Crystal; Space group; Method; Result
GaOF; Fddd, #70; r²SCAN; "hole mass (along b) 0.76 m_e; hole mass (along a) 0.77 m_e; hole mass (along c) 5.7 m_e"
InPdGe; F-43m, #216; r²SCAN; "shear modulus 21.8 GPa; Young's modulus 61.0 GPa; Poisson ratio 0.40; density 8.16 g/cm³; hydrostatic bulk modulus 99.4 GPa; universal anisotropy index 0.04"
Pd6Sr2SiP; R-3m, #166; r²SCAN; "nearest neighbours (Pd–P) 2.34 Å; nearest neighbours (Pd–Si) 2.40 Å; nearest neighbours (Sr–Pd) 3.23 Å"
CrSc2TeO8; Cmmm, #65; r²SCAN; "mean Bader basin volume (Sc) 8.2 Å³; mean Bader basin volume (Cr) 7.3 Å³; mean Bader basin volume (Te) 8.6 Å³; mean Bader basin volume (O) 12.9 Å³"
CoNi2Tl3F9; P-3m1, #164; r²SCAN+U; "nearest neighbours (Ni–F) 2.04 Å; nearest neighbours (Co–F) 2.07 Å; nearest neighbours (Tl–F) 2.90 Å"
In6Zn2RhZr2; P4/mmm, #123; r²SCAN; "electrons per atom (filled shells, Zr 4d) 3.5; band centre from the Fermi level (filled shells, Zr 4d) -2.05 eV; electrons per atom (filled shells, Rh 4d) 8.5; band centre from the Fermi level (filled shells, Rh 4d) -2.79 eV; electrons per atom (filled shells, Zn 3d) 9.9; band centre from the Fermi level (filled shells, Zn 3d) -7.58 eV"
MgNiSi; P4/nmm; r²SCAN; "unscreened plasma energy of free electrons 6.19 eV; least unscreened plasma energy over polarisations 5.65 eV; lowest plasmon 16.39 eV; plasmonic quality −ε1/ε2 at 633 nm 0.34; sunlight absorbed by an opaque piece 36 %; daylight through a 10 nm film 46 %"
SnInHf4C2; P-6m2, #187; r²SCAN; resistivity times mean free path along worst axis 33.3 ×10⁻¹⁶ Ω m²